Simulation summary

half-Heusler RhScTe | r²SCAN+rVV10 | shear modulus μ: 53 GPa | Young modulus: 140 GPa